Calculations on the 13 O atoms (those within 4 Å of the defect) at interstitial H (charge -1; as H on metal; nearest metals In at 1.9 Å, In at 2.0 Å, Zn at 3.3 Å, Zn at 3.3 Å and Ga at 3.3 Å) in amorphous InGaZnO4 with r²SCAN (remark: not checked against measurements; a learned potential made the glass; usually not the lowest form at this charge; without the cell's charged background, about 0.2 eV higher per unit of positive charge) yield an initial-state ⟨EB(defect) − EB(no defect)⟩ for the O 1s level of the same atoms of -0.16 eV.